First-principles data

monoclinic TlSbCl$_6$ (space group C2/m) | LDA | direction-averaged hole mass m$_h$ (harmonic mean) 1.623 m_e
Li4CaSb2 (space group R-3m) | LDA | direction-averaged hole mass m$_h$ (harmonic mean) 0.265 m_e
monoclinic PdKCsO$_2$ (space group C2/m) | r2SCAN (remark: doubtful) | direction-averaged hole mass m$_h$ (harmonic mean) 1.763 m_e
cubic MgRa$_2$SeO$_6$ (space group Fm$\bar{3}$m) | PBEsol (remark: doubtful) | direction-averaged hole mass m$_h$ (harmonic mean) 2.283 m_e
Zn2AsBr (space group I-42d) | rev-vdW-DF2 | direction-averaged hole mass m$_h$ (harmonic mean) 0.726 m_e
tetragonal MgCaPH (space group P4/nmm) | r2SCAN | direction-averaged hole mass m$_h$ (harmonic mean) 0.860 m_e
tetragonal AlB$_4$P$_4$Sb (space group I$\bar{4}$) | r2SCAN | direction-averaged hole mass m$_h$ (harmonic mean) 0.360 m_e
monoclinic SnSiGe$_3$O$_9$ (space group C2) | r2SCAN | direction-averaged hole mass m$_h$ (harmonic mean) 2.670 m_e | highest zone-center phonon frequency of the computed cell 960.4 cm^-1
tetragonal Sr$_2$OPo (space group P4/nmm) | PBEsol | direction-averaged hole mass m$_h$ (harmonic mean) 0.503 m_e | Hill-averaged shear modulus G$_H$ 21.01 GPa | polycrystalline Young's modulus (Hill) 54.45 GPa | single-crystal elastic constant C11 74.30 GPa | single-crystal elastic constant C12 57.49 GPa
orthorhombic ordered Ca$_{0.75}$Sr$_{0.25}$O (space group Cmmm) | vdW-DF-cx | direction-averaged hole mass m$_h$ (harmonic mean) 0.828 m_e
trigonal Cd$_3$Mg$_3$Se$_2$Te$_4$ (space group P3m1) | LDA | direction-averaged hole mass m$_h$ (harmonic mean) 0.267 m_e
rhombohedral CdMgLi$_2$N$_2$ (space group R3m) | PBEsol | direction-averaged hole mass m$_h$ (harmonic mean) 0.340 m_e | Hill-averaged shear modulus G$_H$ 56.22 GPa | polycrystalline Young's modulus (Hill) 141.8 GPa | single-crystal elastic constant C11 168.0 GPa | single-crystal elastic constant C12 44.94 GPa
CaMn3O6 (space group R3) | PBEsol | direction-averaged hole mass m$_h$ (harmonic mean) 2.546 m_e | Hill-averaged shear modulus G$_H$ 67.64 GPa | polycrystalline Young's modulus (Hill) 175.8 GPa | single-crystal elastic constant C11 291.1 GPa | single-crystal elastic constant C12 143.9 GPa | single-crystal elastic constant C13 84.91 GPa
monoclinic Mg$_3$BeTe$_2$S$_2$ (space group Cm) | r2SCAN | direction-averaged hole mass m$_h$ (harmonic mean) 0.617 m_e | highest zone-center phonon frequency of the computed cell 467.0 cm^-1 | enthalpy of mixing ΔH$_{mix}$ from the Cm end members BeMg$_3$Te$_4$ and BeMg$_3$S$_4$ 67.52 meV atom⁻¹
SrNiTeO6 (space group P312) | MGGAC | direction-averaged hole mass m$_h$ (harmonic mean) 3.761 m_e
tetragonal ordered CdSe$_{0.2}$Te$_{0.8}$ (space group I$\bar{4}$) | PBEsol | direction-averaged hole mass m$_h$ (harmonic mean) 0.136 m_e | Hill-averaged shear modulus G$_H$ 14.37 GPa | polycrystalline Young's modulus (Hill) 38.80 GPa | single-crystal elastic constant C11 58.93 GPa | single-crystal elastic constant C12 33.26 GPa
monoclinic VNO (space group P2$_1$/c) | PBEsol | direction-averaged hole mass m$_h$ (harmonic mean) 0.740 m_e | Hill-averaged shear modulus G$_H$ 118.0 GPa | polycrystalline Young's modulus (Hill) 306.9 GPa | Poisson's ratio (Voigt–Reuss–Hill average) 0.300 | speed of sound (longitudinal, polycrystalline) 9.000 km s⁻¹
ordered Rb<sub>0.5</sub>Na<sub>0.5</sub>SbS<sub>2</sub> (space group C2, #5) | MS2 | direction-averaged hole mass m$_h$ (harmonic mean) 0.831 m_e
orthorhombic B$_4$P$_2$AsSb (space group Pmm2) | r2SCAN | direction-averaged hole mass m$_h$ (harmonic mean) 0.254 m_e
tetragonal ZnAu$_2$SiS$_4$ (space group I$\bar{4}$) | PBEsol+D3(BJ) (remark: doubtful) | direction-averaged hole mass m$_h$ (harmonic mean) 0.842 m_e
orthorhombic AlInB$_2$N$_4$ (space group Pmm2) | HLE17 (remark: doubtful) | direction-averaged hole mass m$_h$ (harmonic mean) 1.235 m_e
cubic RhTiLiSi (space group F$\bar{4}$3m) | rSCAN (remark: doubtful) | direction-averaged hole mass m$_h$ (harmonic mean) 0.966 m_e
tetragonal Li$_4$OCl$_2$ (space group I4/mmm) | r2SCAN (remark: doubtful) | direction-averaged hole mass m$_h$ (harmonic mean) 2.009 m_e
cubic CdCaNaSb (space group F$\bar{4}$3m) | SCAN+rVV10 (remark: doubtful: the gap is so narrow that the bands may be inverted) | direction-averaged hole mass m$_h$ (harmonic mean) 0.139 m_e
orthorhombic ordered CdS$_{0.6}$Te$_{0.4}$ (space group Imm2) | PBEsol (remark: doubtful: the gap is so narrow that the bands may be inverted) | direction-averaged hole mass m$_h$ (harmonic mean) 0.418 m_e
tetragonal AuAgCs$_3$Cl$_2$Br$_3$ (space group I4mm) | rMS-RPBEl | direction-averaged hole mass m$_h$ (harmonic mean) 2.932 m_e
PbMgSnS3 (space group Imm2) | r2SCAN | direction-averaged hole mass m$_h$ (harmonic mean) 0.324 m_e
CsLiPdO2 (space group C2/m) | mBEEF (remark: doubtful) | direction-averaged hole mass m$_h$ (harmonic mean) 2.372 m_e
rhombohedral YRbSeTe (space group R3m) | r2SCAN | direction-averaged hole mass m$_h$ (harmonic mean) 0.430 m_e
Sb3GaSe4Te2 (space group Cm) | LDA (remark: doubtful: the gap is so narrow that the bands may be inverted) | direction-averaged hole mass m$_h$ (harmonic mean) 0.284 m_e
tetragonal ZnAgNO$_4$ (space group I$\bar{4}$) | HSE06 (remark: doubtful) | direction-averaged hole mass m$_h$ (harmonic mean) 4.209 m_e
rhombohedral YNa$_2$CsCl$_6$ (space group R3) | r2SCAN (remark: doubtful) | direction-averaged hole mass m$_h$ (harmonic mean) 3.067 m_e